Computed values

DFT-PBEsol predicts that Mg<sub>2</sub>Zn<sub>2</sub>Sn<sub>3</sub>HgTe<sub>8</sub> (space group C2) (remark: doubtful: the cell and its end members may not have kept one structure) has a ΔH<sub>mix</sub> relative to MgZnHg<sub>2</sub>Te<sub>4</sub> (I-42m) and MgZnSn<sub>2</sub>Te<sub>4</sub> (I-42m) of 9.654 meV/atom.
r2SCAN+D3(BJ)-ATM predicts that a Bi<sub>Se</sub> center in Ba<sub>3</sub>In<sub>2</sub>O<sub>5</sub>Se (space group P4/mmm) (1 in 4) has a substitution energy E<sub>sub</sub> of 3.34 eV.
MS-PBEl predicts that La<sub>2</sub>Rh<sub>4</sub>ZnGe<sub>3</sub> (space group C222) has a DOS within ~0.4 eV of E<sub>F</sub> of 0.589 states/eV per atom.
DFT-HSE06 predicts that a B<sub>i</sub><sup>0</sup> center in Sc<sub>2</sub>NiIn<sub>8</sub> (space group P4/mmm) (33-atom cell) has a DOS within ~0.4 eV of E<sub>F</sub> of 0.326 states/eV per atom.